Calculations on La on Hf's site in a stack of amorphous HfO2 and amorphous SiO2 between TiN(001) electrodes with 1.7 more O per nm² (2.9 Å from the electrode's outer plane at interface 1 (with the amorphous HfO2), at a site bonded to 1 N + 6 O, 8.6×10¹³ per cm²) with HSE06 (remark: one site in one model; includes a wider rearrangement of the stack; only its sign was checked against measurements) yield an electron injection barrier shift (positive = EWF increase) of -0.09 eV.

Calculations on C in place of O in the a-HfO₂ stack between Ti₃AlC(001) electrodes (outermost electrode layer at interface 1, site coordinated by 1 Al + 2 Hf, 7.2×10¹³ cm⁻²) with PBEsol (remark: one site in one model; the defect moves or rebonds away from this site; includes a wider rearrangement of the stack; another form of the defect shifts it differently; the oxide holds a little charge at the Fermi level; only its sign was checked against measurements) yield an electron injection barrier shift (positive = EWF increase) of 0.13 eV.

Calculations on La on Hf's site in a stack of monoclinic HfO₂(010) between W(110) electrodes (interface 1, 2.6 Å from the electrode's outermost plane, site with 5 O neighbours, 9.4×10¹³ per cm²) with HSE06 (remark: one site in one model; only its sign was checked against measurements) yield an electron injection barrier shift (positive = EWF increase) of 0.07 eV.

With HSE06, we obtain for Y in place of Hf in the TiN(111)/Hf₀.₅Zr₀.₅O₂ (orthorhombic)/TiN(111) heterostructure with a surplus of 5.6 O per nm² (interface 1, 2.9 Å from the electrode's outermost plane, site with 7 O neighbours, 6.3×10¹³ per cm²) (remark: one site in one model; run without spin; only its sign was checked against measurements) an electron injection barrier shift (positive = EWF increase) of 0.15 eV.

Calculations on Al on Pt's site in a stack of monoclinic HfO2(010) between Pt(111) electrodes (outermost electrode layer at interface 1, site coordinated by 1 O + 9 Pt, 9.4×10¹³ cm⁻²) with r²SCAN (remark: one site in one model; only its sign was checked against measurements) yield an electron injection barrier shift (positive = EWF increase) of -0.02 eV.

With LAK, we obtain for Al on Mo's site in a stack of monoclinic HfO2(010) between Mo(110) electrodes (outermost electrode layer at interface 1, site coordinated by 10 Mo + 1 O, 9.4×10¹³ cm⁻²) (remark: one site in one model; only its sign was checked against measurements) an electron injection barrier shift (positive = EWF increase) of 0.01 eV.

With LAK, we obtain for an extra H atom at an interstitial site in an amorphous Ta₂O₅ stack between TiN(001) electrodes, O-enriched by 5.2 per nm² (d = 2.4 Å from the electrode's outermost plane, interface 1, 8.6×10¹³ cm^-2) (remark: one site in one model; only its sign was checked against measurements) an electron injection barrier shift (positive = EWF increase) of -0.12 eV.

Calculations on Cl on O's site in a stack of orthorhombic Hf0.5Zr0.5O2 between W(001) electrodes with 6.0 more O per nm² (1.5 Å from the outermost electrode layer at interface 1, site with 1 W + 2 Zr nearest neighbours, areal density 7.5×10¹³ cm⁻²) with LAK (remark: one site in one model; the defect moves or rebonds away from this site; only its sign was checked against measurements) yield an electron injection barrier shift (positive = EWF increase) of 0.00 eV.

Calculations on La on Al's site in a stack of amorphous Al2O3 between Mo(110) electrodes (2.7 Å from the electrode's outer plane at interface 1, at a site bonded to 4 O, 8.9×10¹³ per cm²) with PBEsol (remark: one site in one model; includes a wider rearrangement of the stack; only its sign was checked against measurements) yield an electron injection barrier shift (positive = EWF increase) of 0.14 eV.

With HSE06, we obtain for an O vacancy in a stack of amorphous SiO2 between TaN(001) electrodes with 4.0 more O per nm² (3.9 Å from the electrode's outer plane at interface 2, in the amorphous SiO2, at a site bonded to 2 Si, 8.0×10¹³ per cm²) (remark: one site in one model; only its sign was checked against measurements) an electron injection barrier shift (positive = EWF increase) of -0.15 eV.

With r²SCAN, we obtain for Si on Ru's site in a stack of amorphous SiO2 between Ru(0001) electrodes with 1.1 more O per nm² (in the electrode's outer plane at interface 1, at a site bonded to 1 O + 9 Ru, 10.5×10¹³ per cm²) (remark: one site in one model; only its sign was checked against measurements) an electron injection barrier shift (positive = EWF increase) of 0.19 eV.

With PBEsol, we obtain for aluminum on titanium's site in a stack of monoclinic HfO₂(010) sandwiched between TiN(001) electrodes with 7.5 more oxygen atoms per nm² (outermost electrode layer at interface 1, site coordinated by 5 N + 1 O, 9.4×10¹³ cm⁻²) (remark: one site in one model; only its sign was checked against measurements) an electron injection barrier shift (positive = EWF increase) of 0.01 eV.

With LAK, we obtain for La substituting for Al in a stack of amorphous Al₂O₃ sandwiched between TiN(001) electrodes, with 5.2 nm⁻² of excess O (3.6 Å from the electrode's outer plane at interface 1, in the amorphous Al2O3, at a site bonded to 1 N + 5 O, 8.6×10¹³ per cm²) (remark: one site in one model; the defect moves or rebonds away from this site; includes a wider rearrangement of the stack; only its sign was checked against measurements) an electron injection barrier shift (positive = EWF increase) of -0.95 eV.

With PBEsol, we obtain for interstitial H in a stack of amorphous ZrO₂ sandwiched between TiN(001) electrodes (d = 1.8 Å from the electrode's outermost plane, interface 1, 8.6×10¹³ cm^-2) (remark: one site in one model; the oxide holds a little charge at the Fermi level; only its sign was checked against measurements) an electron injection barrier shift (positive = EWF increase) of -0.06 eV.

With HSE06, we obtain for a W vacancy in a stack of amorphous Al2O3 between W(110) electrodes with 6.2 more O per nm² (outermost electrode layer at interface 1, site coordinated by 2 O + 6 W, 8.8×10¹³ cm⁻²) (remark: one site in one model; includes a wider rearrangement of the stack; only its sign was checked against measurements) an electron injection barrier shift (positive = EWF increase) of 0.36 eV.

With LAK, we obtain for oxygen vacancy in Pt(111)/a-ZrO₂/Pt(111) stack (2.1 Å from the outermost electrode layer at interface 2, site with 1 Pt + 3 Zr nearest neighbours, areal density 9.9×10¹³ cm⁻²) (remark: one site in one model; includes a wider rearrangement of the stack; run without spin; only its sign was checked against measurements) an electron injection barrier shift (positive = EWF increase) of -0.15 eV.

With LAK, we obtain for N on O's site in a stack of amorphous SiO2 between W(110) electrodes with 1.8 more O per nm² (1.3 Å from the electrode's outer plane at interface 1, at a site bonded to 1 Si + 2 W, 8.8×10¹³ per cm²) (remark: one site in one model; only its sign was checked against measurements) an electron injection barrier shift (positive = EWF increase) of -0.01 eV.

Calculations on interstitial O in the stack Mo(110)/amorphous SiO₂/Mo(110), with 1.8 additional O/nm² (3.3 angstrom beneath interface no. 1 within the electrode, 8.9×10¹³ per square centimetre) with HSE06 (remark: one site in one model; includes a wider rearrangement of the stack; only its sign was checked against measurements) yield an electron injection barrier shift (positive = EWF increase) of -0.06 eV.

With HSE06, we obtain for H_O in a stack of (001)-oriented m-HfO₂ between (001)-oriented TaN electrodes (2.3 Å from the outermost electrode layer at interface 1, site with 2 Hf + 1 Ta nearest neighbours, areal density 7.5×10¹³ cm⁻²) (remark: one site in one model; the defect moves or rebonds away from this site; includes a wider rearrangement of the stack; another form of the defect shifts it differently; only its sign was checked against measurements) an electron injection barrier shift (positive = EWF increase) of -0.23 eV.

With r²SCAN, we obtain for O_C in a stack of (001)-oriented m-HfO₂ between (001)-oriented TaC electrodes (electrode site coordinated to 6 Ta, 4.4 Å in from interface 1, density per area 7.5×10¹³ cm⁻²) (remark: one site in one model; only its sign was checked against measurements) an electron injection barrier shift (positive = EWF increase) of 0.00 eV.

With r²SCAN, we obtain for a Ta vacancy in a stack of amorphous Al2O3 between TaN(001) electrodes with 4.8 more O per nm² (outermost electrode layer at interface 1, site coordinated by 5 N + 1 O, 8.0×10¹³ cm⁻²) (remark: one site in one model; only its sign was checked against measurements) an electron injection barrier shift (positive = EWF increase) of 0.24 eV.